{"compound": "monoclinic Ca3Co4Ga2(001) surface", "space_group": "C2/m, No. 12", "system": "t_film = 7.7 Å", "method": "DFT (r2SCAN)", "remark": "doubtful", "average DOS within approximately ±0.2 eV of the Fermi level [states/eV per atom]": 0.584, "spin polarization near EF [%]": -38.78}
{"compound": "orthorhombic MgSc3In", "space_group": "Cmcm, No. 63", "method": "PET-OMat-S (machine-learned potential)", "V/N [Å³ per atom]": 23.2}
{"compound": "GaAl4As2Sb3", "space_group": "Cm", "method": "hybrid DFT (HSE06)", "lattice parameter a [Å]": 21.97, "unit-cell parameter b [Å]": 4.223, "lattice constant c [Å]": 5.949, "calculated density [g cm⁻³]": 4.330, "mean nearest-neighbour distance [Å]": 2.540, "lattice parameter β (conventional cell) [°]": 105.7}
{"compound": "cubic Fe2CoGe", "space_group": "F-43m, No. 216", "method": "PBEsol+DMFT", "maximum long-time d-shell magnetic moment in the paramagnetic phase [μ_B]": 2.488, "largest unscreened (instantaneous) d-shell local moment [μ_B]": 2.706}